According to DFT-r2SCAN, VNi2 (Cmcm) has a density of 8.40 g cm⁻³, an atomization energy per atom of 4.87 eV/atom and a total DOS at the Fermi energy of 0.701 per eV per atom.

At the DFT-r2SCAN level, Ru4B (P-3m1, trigonal) shows a density of 11.25 g cm⁻³, a decomposition energy (negative if stable) of 238 meV per atom, an atomization energy per atom of 6.18 eV/atom and a total DOS at the Fermi energy of 0.94 per eV per atom.

At the r2SCAN+rVV10 level, ScAg3Sb2 (P4/nmm, tetragonal) shows a density of 8.22 g cm⁻³, a decomposition energy (negative if stable) of 39 meV per atom, an atomization energy per atom of 3.56 eV/atom and a total DOS at the Fermi energy of 0.27 per eV per atom.

At the DFT-r2SCAN level, Cu2C (P-3m1) shows a density of 8.09 g cm⁻³, a decomposition energy (negative if stable) of 73 meV per atom, an atomization energy per atom of 5.06 eV/atom and a total DOS at the Fermi energy of 0.21 per eV per atom.

According to r2SCAN+rVV10, Fr2SbH (Pnma, orthorhombic) has a density of 5.74 g cm⁻³ and a decomposition energy (negative if stable) of -25 meV per atom.

According to r2SCAN+rVV10, potassium vanadium trioxide (Pbcm, orthorhombic) has a density of 3.02 g cm⁻³, a decomposition energy (negative if stable) of -21 meV per atom and an atomization energy per atom of 5.45 eV/atom. Experiment gives it a density of 2.9 g/cm³ (orthorhombic, directly measured).

At the DFT-r2SCAN level, Mn3PtAs2 (I-42d) shows a density of 8.24 g cm⁻³, a decomposition energy (negative if stable) of 150 meV per atom, an atomization energy per atom of 3.92 eV/atom and a total DOS at the Fermi energy of 0.16 per eV per atom.

According to DFT-r2SCAN, Mn2ZnAl (Fm-3m, cubic) has a density of 5.96 g cm⁻³, an atomization energy per atom of 3.05 eV/atom and a total DOS at the Fermi energy of 0.501 per eV per atom.

At the DFT-r2SCAN level, BeCN2 (P63cm) shows a density of 2.52 g cm⁻³, a decomposition energy (negative if stable) of -87 meV per atom and an atomization energy per atom of 5.85 eV/atom.

At the r2SCAN+rVV10 level, GeSb2Se6 (P-1, triclinic) (NM calculation) shows a density of 5.17 g cm⁻³ and an atomization energy per atom of 3.09 eV/atom.

According to DFT-r2SCAN, CoIn2 (P4/mmm, tetragonal) (NM calculation) has a density of 8.33 g cm⁻³, an atomization energy per atom of 3.12 eV/atom and a total DOS at the Fermi energy of 0.621 per eV per atom. As measured, CoIn2 (CuMg2 type, Fddd) has a density of 8.68 g/cm³.

At the DFT-r2SCAN level, SrIn2GeO6 (Cmmm) shows a density of 5.93 g cm⁻³, a decomposition energy (negative if stable) of 271 meV per atom and an atomization energy per atom of 4.69 eV/atom.

According to DFT-r2SCAN, K4CuSb3 (P-1, triclinic) has a density of 3.31 g cm⁻³, a decomposition energy (negative if stable) of 44 meV per atom and an atomization energy per atom of 2.33 eV/atom.

At the DFT-r2SCAN level, Mn2Ni3Si3 (P2_1/m, monoclinic) (NM calculation) shows a density of 6.91 g cm⁻³, an atomization energy per atom of 4.55 eV/atom and a total DOS at the Fermi energy of 0.692 per eV per atom.

According to DFT-r2SCAN, CaZnSnN2 (Pbcn, orthorhombic) has a density of 5.71 g cm⁻³, a decomposition energy (negative if stable) of -55 meV per atom and an atomization energy per atom of 3.85 eV/atom.

At the r2SCAN+rVV10 level, YCr2As3 (P63/mmc) shows a density of 6.08 g cm⁻³, a decomposition energy (negative if stable) of 44 meV per atom, an atomization energy per atom of 4.34 eV/atom and a total DOS at the Fermi energy of 0.12 per eV per atom.

According to DFT-r2SCAN, Cu2Mg2O3 (P-4m2, tetragonal) has a density of 5.32 g cm⁻³, a decomposition energy (negative if stable) of 42 meV per atom, an atomization energy per atom of 4.70 eV/atom and a total DOS at the Fermi energy of 0.11 per eV per atom.

At the r2SCAN+rVV10 level, ScAsS3 (Pnma, orthorhombic) (NM calculation) shows a density of 3.23 g cm⁻³ and an atomization energy per atom of 4.45 eV/atom.

According to DFT-r2SCAN, HfVPt6 (Fm-3m, cubic) has a density of 18.75 g cm⁻³, a decomposition energy (negative if stable) of 21 meV per atom, an atomization energy per atom of 6.46 eV/atom and a total DOS at the Fermi energy of 0.61 per eV per atom.

At the DFT-r2SCAN level, Co2Zr2TaN5 (Cm, monoclinic) shows a density of 8.26 g cm⁻³ and an atomization energy per atom of 6.35 eV/atom.

According to r2SCAN+U+rVV10, Nb2VO7 (P2_1/c, monoclinic) has a density of 5.15 g cm⁻³ and a decomposition energy (negative if stable) of 23 meV per atom.

According to r2SCAN+rVV10, Co3Ag3Sb4 (P4/mmm, tetragonal) has a density of 8.70 g cm⁻³, a decomposition energy (negative if stable) of 346 meV per atom, an atomization energy per atom of 3.30 eV/atom and a total DOS at the Fermi energy of 0.53 per eV per atom.

According to DFT-r2SCAN, SrBS3 (P-1, triclinic) (NM calculation) has a density of 2.57 g cm⁻³ and an atomization energy per atom of 4.59 eV/atom.

According to DFT-r2SCAN, Y3MnFe2C6 (Amm2, orthorhombic) has a density of 5.61 g cm⁻³, a decomposition energy (negative if stable) of 19 meV per atom, an atomization energy per atom of 6.19 eV/atom and a total DOS at the Fermi energy of 0.28 per eV per atom.

According to DFT-r2SCAN, Y3B (Cmcm, orthorhombic) has a density of 4.47 g cm⁻³, a decomposition energy (negative if stable) of 20 meV per atom, an atomization energy per atom of 4.85 eV/atom and a total DOS at the Fermi energy of 0.64 per eV per atom.

At the r2SCAN+rVV10 level, Zn2GaSbN4 (I-4) shows a density of 6.36 g cm⁻³, a decomposition energy (negative if stable) of 4 meV per atom and an atomization energy per atom of 3.76 eV/atom.

At the DFT-r2SCAN level, Cu2MgO4 (Fd-3m, cubic) shows a density of 5.01 g cm⁻³, a decomposition energy (negative if stable) of 24 meV per atom and an atomization energy per atom of 4.25 eV/atom.

At the DFT-r2SCAN level, ScTiPt2 (I4/mmm, tetragonal) shows a density of 12.03 g cm⁻³, a decomposition energy (negative if stable) of 80 meV per atom, an atomization energy per atom of 6.11 eV/atom and a total DOS at the Fermi energy of 0.68 per eV per atom.

At the r2SCAN+rVV10 level, CrTi3Se6S2 (P-3m1) shows a density of 4.91 g cm⁻³, a decomposition energy (negative if stable) of 51 meV per atom, an atomization energy per atom of 4.57 eV/atom and a total DOS at the Fermi energy of 0.29 per eV per atom.

According to DFT-r2SCAN, Ga2N (P3m1) has a density of 6.07 g cm⁻³, a decomposition energy (negative if stable) of 62 meV per atom, an atomization energy per atom of 3.86 eV/atom and a total DOS at the Fermi energy of 0.12 per eV per atom.

At the DFT-r2SCAN level, HfPtGe (Pnma, orthorhombic) shows a density of 14.71 g cm⁻³, a decomposition energy (negative if stable) of 108 meV per atom, an atomization energy per atom of 6.27 eV/atom and a total DOS at the Fermi energy of 0.05 per eV per atom.

According to DFT-r2SCAN, BaBiCuF7 (P1, triclinic) has a density of 6.29 g cm⁻³, a decomposition energy (negative if stable) of 38 meV per atom and an atomization energy per atom of 4.28 eV/atom.